DFT results

Pd6Au3In (P21/m) by r2SCAN => root-mean-square Fermi velocity 4.93 10⁵ m/s, plasma frequency along a 4.27 eV, plasma frequency along b 4.44 eV, plasma frequency along c 4.69 eV
Sc2CdN (Cmcm) by r2SCAN => root-mean-square Fermi velocity 2.97 10⁵ m/s, plasma frequency along a 3.86 eV, plasma frequency along b 1.33 eV, plasma frequency along c 2.23 eV